First-principles data

Task: estimate the r2SCAN-D4//ωB97X-D3(BJ) result for the gas-phase ion-pair formation e⁻ + VCl2 → VCl⁺ + Cl⁻ + e⁻ (remark: not checked against measurements).
Answer: thermochemical threshold energy at 0 K 8.75 eV